First-principles data

Compound & System & Theory & Remark & Indium-115 quadrupolar coupling C_Q [MHz] \\
\hline
a-InGaZnO$_{4}$ cooled at a rate of 3 × 10¹² K/s & In atom (bonded to 5 O; 3.62 Å from the defect) at an O vacancy (charge +2; the missing O was bonded to 1 Ga and 2 Zn; nearest metals Ga at 2.0 Å, Zn at 2.1 Å, Zn at 2.7 Å, Ga at 3.1 Å and Ga at 3.1 Å) & HSE06 on r2SCAN geometries & such values missed their lab check, which had only other elements; a learned potential made the glass; the structure isn't a minimum in HSE06; includes a lasting rearrangement of the glass & -303 \\
am-In$_{2}$O$_{3}$ & In atom (bonded to 5 O at 2.09 to 2.28 Å), no defects, quench #1 & LAK on r2SCAN geometries & such values missed their lab check, which had only other elements; a learned potential made the glass & 264 \\